Computed values

HSE predicts that Rb<sub>3</sub>Co<sub>2</sub>PaO<sub>6</sub> (rubidium cobalt protactinium oxide) (C2/m) has a calculated least direct gap of 3.98 eV and a calculated band gap with spin-orbit coupling of 3.84 eV.

r2SCAN+rVV10 gives the 151Eu Mössbauer resonance in K<sub>2</sub>EuMgSb<sub>2</sub> (potassium europium magnesium antimonide) (Pmc2<sub>1</sub>) an isomer shift against EuF3 (Eu) of -11.4 mm/s, a quadrupole coupling (Eu) of 6.71 mm/s, a field gradient Vzz (Eu) of 5.34 ×10²¹ V/m² and a field gradient's asymmetry (Eu) of 0.12.

r2SCAN+U gives ZnCo4O8 (C2/m) an energy above hull of 152 meV/atom and a density of 5.39 g/cm³.

r2SCAN+rVV10 predicts that Pb<sub>2</sub>MgBr<sub>6</sub> (lead magnesium bromide) (C2/m) has a hole density of states mass of 1.1 m_e, an effective density of valence states at 300 K of 2.7e+19 per cm³ and a distance to the next valence band of 0.06 eV.

r²SCAN gives Rb2CdSnO4 (I-4) a mean Bader charge (Rb) of 0.85 e, a mean Bader charge (Cd) of 1.23 e, a mean Bader charge (Sn) of 2.31 e and a mean Bader charge (O) of -1.31 e.

r2SCAN+rVV10 gives Y<sub>4</sub>PTe<sub>3</sub> (I4/mmm) a mean Bader basin volume (Y) of 16.8 Å³, a mean Bader basin volume (P) of 34.1 Å³ and a mean Bader basin volume (Te) of 39.7 Å³.

r2SCAN+rVV10 predicts that Rb<sub>4</sub>VSe<sub>4</sub> (rubidium vanadium selenide) (P4<sub>2</sub>/nmc) has an energy above hull of 0.0 meV/atom, a cohesive energy of 3.38 eV/atom and a density of 3.68 g/cm³.

r2SCAN+rVV10 predicts that C<sub>4</sub>H<sub>4</sub>ON<sub>2</sub>S (P-1) has an electron density of states mass of 2.9 m_e, an effective density of conduction states at 300 K of 1.2e+20 per cm³, a distance to the next conduction band of 0.08 eV, a hole mass of 4.7 m_e, a hole density of states mass of 7.2 m_e and an effective density of valence states at 300 K of 4.9e+20 per cm³.

r2SCAN+rVV10 predicts that Ba<sub>6</sub>Ge<sub>2</sub>NH (P2<sub>1</sub>/c) has an energy of formation of -0.71 eV per atom.

r2SCAN + SOC predicts that CsPbRhF6 (Imma) has a valence spin splitting of 0.00 meV, a valence spin splitting coefficient α of 0.00 eV Å, a conduction spin splitting of 0.00 meV and a conduction spin splitting coefficient α of 0.00 eV Å.

r²SCAN gives 2H delafossite copper gallium oxide a bulk over shear modulus of 2.62, a longitudinal sound speed of 6.47 km/s, a transverse sound speed of 3.25 km/s, a mean sound speed of 3.65 km/s, a Debye temperature of 490 K and a minimum lattice thermal conductivity of 1.5 W/(m K).

r²SCAN predicts that Zr<sub>4</sub>CN (I4<sub>1</sub>md) has a resistivity times mean free path along worst axis of 17.5 ×10⁻¹⁶ Ω m².

r2SCAN+U+rVV10 gives C<sub>8</sub>H<sub>13</sub>BaCoNO<sub>10</sub> (P-1) an energy of formation of -0.94 eV per atom.

r²SCAN gives Sc<sub>2</sub>TaN<sub>3</sub> (scandium tantalum nitride) (Pnma) a field gradient Vzz (Ta) of 7.74 ×10²¹ V/m², a field gradient's asymmetry (Ta) of 0.98, a quadrupole coupling size (Ta) of 593 MHz and a highest NQR line (Ta) of 114 MHz.

r²SCAN predicts that Sc<sub>2</sub>Mg<sub>2</sub>Zn intermetallic (I4/mmm) has a states at the Fermi level of 0.70 per eV per atom.

r²SCAN predicts that Sr<sub>2</sub>NiIn<sub>2</sub>Sn<sub>4</sub> intermetallic (I4/mmm) has a bulk modulus of 52 GPa.